Computed values

When the (10-12) surface of Mg3MoN4 (P-6m2) is calculated with r2SCAN (remark: may be polar), the specific surface energy is 1.33 J/m^2. When the (112̄0) rhombohedral As₂Te₃ surface (R3c, #161) is calculated with r2SCAN+D4, the specific surface energy is 0.39 J/m^2. When the (011̄3) trigonal Mg₃Mn₂Ge₂Te₇ surface (P3m1, #156) is calculated with r2SCAN (remark: may be polar), the specific surface energy is 0.43 J/m^2. When the (01-12) surface of Ti2V (P-3m1) is calculated with r2SCAN+D4, the specific surface energy is 2.20 J/m^2. We ran PBEsol on the (112) tetragonal Ni₆PtGa surface (P4/mmm, #123) and found that its specific surface energy is 1.94 J/m^2. When the (123̄0) hexagonal Er₂Fe₆Co₆P₇ surface (P6̄, #174) is calculated with r2SCAN, the specific surface energy is 2.09 J/m^2. When the (114) surface of eta-Mn3N2 (I4/mmm) is calculated with r2SCAN, the specific surface energy is 1.66 J/m^2. When the (001) surface of FeF3 (Pmma) is calculated with r2SCAN, the specific surface energy is 0.47 J/m^2. We ran r2SCAN on the (0001) trigonal Sc₃PtZn₂ surface (P3̄m1, #164) and found that its specific surface energy is 1.39 J/m^2. We ran r2SCAN on the (001) surface of Zr2Ir3Pt3 (P4mm) and found that its specific surface energy is 2.27 J/m^2. We ran r2SCAN on the (101̄2) C14 NbFe₂ surface and found that its specific surface energy is 2.77 J/m^2. When the (312) orthorhombic PdHg₂Sn surface (Cmce, #64) is calculated with r2SCAN+rVV10, the specific surface energy is 0.57 J/m^2.